Compound & Space group & System & Functional & Remark & E_form [eV] \\
\hline
Sc2Ga2Al & P4/mbm, No. 127 & neutral Al on the Sc site (Al(Sc)), 30-site supercell, all Δμ = 0 relative to the elemental phases & HSE06 & doubtful: it includes the strain energy of another functional's geometry & 2.08 \\
Nb4Ir3Rh & Pmmm, No. 47 & neutral missing Ir atom (v(Ir)) (next to 4 Ir and 8 Nb), 32-site supercell, all Δμ = 0 relative to the elemental phases & r2SCAN & - & 3.24 \\
TlZnCl3 & C2/m & neutral Cl vacancy (1-fold site), 30-atom cell, from the pure elements & HSE06 & doubtful: it includes the strain energy of another functional's geometry & 3.41 \\
Ti2Pd2Ni2InAl & P-4m2, No. 115 & neutral missing Pd atom (v(Pd)), 32-site supercell, all Δμ = 0 relative to the elemental phases & r2SCAN+rVV10 & - & 1.54 \\
ZrAgAl & P31m, No. 157 & neutral Zr on the Al site (Zr(Al)), 27-site supercell, all Δμ = 0 relative to the elemental phases & MS-B86bl & doubtful: it includes the strain energy of another functional's geometry & 2.12 \\
SnCo3Ge2 & P6/mmm, No. 191 & neutral missing Sn atom (v(Sn)), 36-site supercell, all Δμ = 0 relative to the elemental phases & PET-OMat-S (machine-learned potential) & - & 2.50 \\
In5N2P3 & Cm, No. 8 & neutral native P interstitial (P(i)), 30-site supercell, all Δμ = 0 relative to the elemental phases & PBEsol+D3(BJ) & doubtful: it includes the strain energy of another functional's geometry & 1.89 \\
V8Co & I4/mmm, No. 139 & neutral missing vanadium atom (Va(V)) (next to 1 Co and 13 V), cobalt-rich, 27 atoms/cell & HSE06 & doubtful: it includes the strain energy of another functional's geometry & 2.77 \\
Ti2MoAu & P4/mmm & neutral Mo-on-Ti antisite, 32-atom cell, from the pure elements & HSE06 & doubtful: it includes the strain energy of another functional's geometry & 1.08 \\
Hg2WO4 & C2/c, No. 15 & neutral missing O atom (v(O)) (3-fold site), 28-site supercell, all Δμ = 0 relative to the elemental phases & HSE06 & doubtful: it includes the strain energy of another functional's geometry & 2.98 \\
Ag8P & I4/mmm, No. 139 & neutral native P interstitial (P(i)), silver-rich, 27 atoms/cell & r2SCAN & doubtful: the cell, or its vacuum, may be too small for this result & -0.03 \\
NbMo2ReS8 & Pmm2, No. 25 & neutral missing Mo atom (v(Mo)) (site 1 of 2), 24-site supercell, all Δμ = 0 relative to the elemental phases & r2SCAN & doubtful: it includes the strain energy of another functional's geometry & 5.53 \\
Si7C & I-42m, No. 121 & neutral native C interstitial (C(i)), silicon-rich, 32 atoms/cell & HSE06 & doubtful: it includes the strain energy of another functional's geometry & 2.29 \\
TaRuGe & P-6m2, No. 187 & neutral missing Ta atom (v(Ta)), 36-site supercell, all Δμ = 0 relative to the elemental phases & PBEsol & - & 3.16 \\
Sn3Si13 & R3m, No. 160 & neutral missing Sn atom (v(Sn)) (site 2 of 3), silicon-rich, 48 atoms/cell & mBEEF & doubtful: it includes the strain energy of another functional's geometry & 3.98 \\
Ag2CuAl2 & Imm2, No. 44 & neutral Cu on the Ag site (Cu(Ag)) (next to 6 Ag, 2 Al and 4 Cu), 35-site supercell, all Δμ = 0 relative to the elemental phases & BEEF-vdW & doubtful: it includes the strain energy of another functional's geometry & -0.07 \\
BiGaSe3 & P-1, No. 2 & neutral missing Ga atom (v(Ga)), 30-site supercell, all Δμ = 0 relative to the elemental phases & SevenNet-0+D3(BJ) (machine-learned potential) & - & 2.27 \\
ZrSn3SSe7 & P1, No. 1 & neutral Se on the Sn site (Se(Sn)) (site 1 of 3), 24-site supercell, all Δμ = 0 relative to the elemental phases & HSE06+D3(BJ) & doubtful: it includes the strain energy of another functional's geometry & 2.21 \\
Co2AgZn9 & P4/mmm, No. 123 & neutral Co on the Zn site (Co(Zn)) (site 1 of 4), 48-site supercell, all Δμ = 0 relative to the elemental phases & PBEsol & - & 0.57 \\
Hf6CN5 & P2/m, No. 10 & neutral missing N atom (v(N)) (site 1 of 3), 24-site supercell, all Δμ = 0 relative to the elemental phases & PBEsol & - & 3.55 \\
CaPt3PdB & P6/mmm, No. 191 & neutral Pt on the Pd site (Pt(Pd)), 36-site supercell, all Δμ = 0 relative to the elemental phases & MS0 & doubtful: it includes the strain energy of another functional's geometry & 0.03 \\
MgPt3O8 & R-3m, No. 166 & neutral Cu interstitial (Cu(i)), 48-site supercell, all Δμ = 0 relative to the elemental phases & LDA & doubtful: it includes the strain energy of another functional's geometry & -1.54 \\
Y2Ge & P31m, No. 157 & neutral missing Y atom (v(Y)) (12-fold site), yttrium-rich, 27 atoms/cell & OFR2 & doubtful: it includes the strain energy of another functional's geometry & 1.61 \\
Al2B5N7 & Cm, No. 8 & neutral missing Al atom (v(Al)), 70-site supercell, all Δμ = 0 relative to the elemental phases & MACE-MPA-0 (machine-learned potential) & doubtful: it includes the strain energy of another functional's geometry & 4.01 \\